compound & case & functional & remark & reaction energy including product desorption, relative to the separated reactants [eV] \\
\hline
amorphous Al2O3 with 7.2 OH/nm² & reaction [C6H6N]* + WOCl4 → Cl* + [C6H6N]WOCl3 at a full inhibitor layer of aniline (bound by aniline + OH* → C6H6N* + H2O; 4.5 per nm²), 1.11 nm² cell & r²SCAN+rVV10 & not checked against measurements; one patch of a glass that a learned potential made; the slab has a lower form & -0.28 \\